DFT results

compound	space group	functional	remark	result
YCd	R-3m	WC	-	density of states N(E) averaged over approximately E_F ± 0.4 eV 0.949 states/eV per atom
SO2Cl2	Fdd2	vdW-DF-cx	without LO-TO splitting	top zone-centre optical mode 1333 cm⁻¹